formula	symmetry	system	theory	calculated direct gap Eg,dir [eV]
Ga2AlP3	I-4m2	(001) in-plane biaxial strain of -0.8%	HSE06@PBE	2.589